HSE06 + Boltzmann transport with a constant relaxation time predicts that Bi7 Cu4 S12 (C2/m) (r²SCAN geometry, b < c < a setting) (remark: the same calculation in r2SCAN missed its lab check on Hall coefficients for a constant mean free path; a component's sign depends on the scattering that is assumed; so anisotropic that a polycrystal's value can lie far from the mean) has a 295 K ordinary Hall coeff. (low field, avg. over directions, − for electrons, + for holes) of -70.9 ×10⁻¹⁰ m³/C.
r2SCAN-D4//ωB97X-D3(BJ) predicts that the gas-phase dissociative electron attachment e⁻ + Ir(PF3)4 → Ir(PF3)3 + PF3⁻ (remark: not checked against measurements) has a 0 K thermochemical threshold energy of 2.07 eV.
HSE06 on r2SCAN geometries gives an In atom (bonded to 5 O; to 4 O without the defect; 3.96 Å from the defect) at an O vacancy holding one H (charge +1; as H on metal; the missing O was bonded to 1 In and 3 Zn; nearest metals Zn at 1.9 Å, Zn at 2.3 Å, In at 2.6 Å, Zn at 2.9 Å and Ga at 3.2 Å) in InGaZnO4 quenched into the amorphous state at 270 K ps⁻¹ (remark: such values missed their lab check, which had only other elements; a learned potential made the glass; includes a lasting rearrangement of the glass) a ¹¹⁵In C_Q of -334 MHz.
HISS gives a regular Hf-O bond near the interface of amorphous HfO2 on amorphous SiO2 (2.1 Å into the amorphous HfO2 from interface 1, total charge 0, reaction: among the atoms of Hf-O + NH3, a step that breaks Hf-O, Hf-O, Hf-O, Hf-O, Hf-O, Hf-O, Hf-O and N-H and forms Hf-O, Hf-N, Hf-O and O-H) (remark: one path at one site in one model; an end point may not be fully relaxed; not checked against measurements) an initial-state energy, E_IS, with the lone neutral site and NH3 in the gas phase as the energy zero of -0.20 eV and a ΔE_FS vs. neutral site + NH3(g) of 2.38 eV.
transition-state theory on ωB97M-V//r2SCAN+rVV10 predicts that the reaction N-H* + Si2Cl6 → N-Si(SiCl3)Cl2* + HCl (first ligand exchange; SiCl3 = trichlorosilyl) on NH2-terminated α-cristobalite SiO2(101) surface (4.9 groups per nm²) (surface cell area 1.63 nm²) (remark: r2SCAN+rVV10 missed its lab check on barriers; a higher saddle may lie on the way; the products lie above the transition state; the surface is metastable, as it has a lower form) has a log10 of the rate constant in s⁻¹ from the adsorbed state at 400 °C of 9.7.
rev-vdW-DF2 predicts that solid Mg2(iPr-amd)4 (molecular crystal, space group C2/c, Z = 2 in the primitive cell) has an average magnesium–nitrogen bond length of 2.106 Å, a mean bridged Mg-Mg distance of 3.096 Å, a smallest intermolecular H–H separation of 2.10 Å, a shortest C···H contact between neighbouring molecules of 2.79 Å and a smallest intermolecular C–C separation of 3.66 Å.
ωB97M-V/SMD//B3LYP-D4 gives Sc(OH)2(H2O)–NHSc(OH)2(H2O) + H3O⁺(aq) (Sc–N acid hydrolysis, ScN cluster model) (3 additional explicit water molecules, 1 M etchant, hydrolysis) (remark: this method missed its lab check; includes the metal's uptake of water; the metal may hold too few waters; forms with a further bridge, which can be much lower, were left out) a free energy of the pre-reaction complex with respect to the isolated reactants at 25 °C of -108.7 kJ/mol, a Gibbs energy of the transition state relative to the separated reactants (Sc-N breaks and H transfer, 25 °C) of -48.8 kJ/mol and a ΔG_PC relative to isolated reactants (T = 25 °C) of -143.2 kJ/mol.
r2SCAN+rVV10 gives one Ne atom in amorphous Si4O5N2 network (saddle-point configuration at one model cell's migration bottleneck, inside a ring containing 7 Si, 3 N and 4 O, centre 2.2 Å from the nearest atom of the guest-free glass, minimum guest–host distance 2.40 Å (Ne–O)) (remark: a learned potential made the glass) a highest harmonic frequency of the guest (host atoms fixed) of 280 1/cm and a guest harm. vib. freq. (2nd highest, glass fixed) of 140 1/cm.
ωB97M-V//ωB97X-D3(BJ) gives the gas-phase dissociative ionization e⁻ + SiH2(NEt2) → SiH(NEt2)⁺ + H + 2 e⁻ (remark: not checked against measurements) a 0 K thermochemical threshold energy of 9.89 eV.
HSE predicts that a missing Al atom (VAl) in aluminum nitride (AlN) (charge -2, spin 1/2, about Cs symmetry, nucleus: Al with 4 N at 1.86 to 1.90 Å, 1.88 Å from the atom with the most spin) (remark: the isotropic part lacks core polarization) has a ²⁷Al isotropic hyperfine coupling constant of -25.9 MHz and a ²⁷Al dipolar hyperfine coupling b (A_∥ = a_iso + 2b) of 1.21 MHz.
r2SCAN-D4//ωB97X-D3(BJ) predicts that the gas-phase dissociative ionization e⁻ + SiH(OMe)2 → Si(OMe)2 + H⁺ + 2 e⁻ (remark: not checked against measurements) has a 0 K thermochemical threshold energy of 15.53 eV.
r2SCAN+rVV10 with PBEsol's Born charges and ε∞ predicts that anatase TiO2:Sn (1 Sn_Ti per 8 f.u.) (film orientation: (101), biaxial strain: 0%, SG: P-42m, axes: ideal anatase cell, T: 0 K, single domain, constant strain) (remark: this method missed its lab check) has a Tr(ε_static)/3 of 44.7, a static out-of-plane permittivity of 51.0, a static κ along the a axis of 55.1, a static dielectric constant along b of 55.2 and a static dielectric tensor component ε_cc of 23.8.
r2SCAN+rVV10 predicts that rutile-type TiO2 with 1 Sc on the Ti sublattice and 1 Cl on the O sublattice per 8-formula-unit cell (most stable ordering identified (Cm), optimized at zero stress) (remark: not checked against measurements) has a fractional contribution of oxygen to the valence band edge of 0.93, a fractional contribution of chlorine to the valence band edge of 0.06, a normalised weight w_Ti at the conduction band edge of 0.93 and a normalised weight w_O at the conduction band edge of 0.06.
LAK ΔSCF on r2SCAN geometries gives an In atom (with a share of the trapped electrons; neighbours O at 2.20, 2.23 and 2.25 Å; nearest metal Zn at 2.72 Å; 1.54 Å from the defect) at an O vacancy (charge 0; the missing O was bonded to 3 In and 1 Zn; nearest metals In at 1.5 Å, Zn at 1.8 Å, In at 2.3 Å, In at 2.9 Å and Zn at 3.3 Å) in In-Ga-Zn oxide (amorphous, 5:1:6 metal atomic ratio) (remark: not checked against measurements; a learned potential made the glass) an In 3d binding energy relative to the average for indium in the defect-free film of 0.01 eV.
RPBE//r2SCAN+rVV10 predicts that the ligand transfer F* + AlCl(CH3)2 → Cl* + AlF(CH3)2, which hands Cl to a top Al atom (originally bonded to 2 O and 2 F) on fluorine-passivated α-Al2O3(0001) with 10.2 fluorine atoms per nm² (surface unit cell of 1.37 nm²) (remark: r2SCAN+rVV10 missed its lab check on barriers; a higher saddle may lie on the way; a lower path may exist; the starting site has a lower form) has a barrier height measured from the adsorbed state of 0.22 eV, a transition state energy with respect to the separated reactants of -0.54 eV, a reverse activation barrier relative to the adsorbed products of 0.24 eV and an overall barrier including desorption (largest rise from any state to a later one) of 0.82 eV.
r2SCAN+rVV10 predicts that tetragonal PbTiO3 with In replacing Ti at a head-to-tail 90° (101) domain wall (charge state -1, defect at fractional coordinates (0.5, 0.5, 0.5) of the nonpolar parent cell, one defect per 89 Å² of domain wall) has a distance from In to its nearest bonded neighbour at the lowest-energy domain-wall site of 2.08 Å, a q_Bader(In) at the most stable domain-wall site of 2.00 e, a d_min(In) in the preferred domain of 2.06 Å and a QTAIM (Bader) net charge of In in its favored domain of 1.98 e.